HSE run on orthorhombic bismuth trifluoride, (100) facet, 9.8 Å thin film finished: calculated smallest direct gap = 5.843 eV
HSE06@PBE run on Mg2SnZn3S3Se3 in P31m, (10-10) surface, 18.1 Å film finished: calculated smallest direct gap = 1.936 eV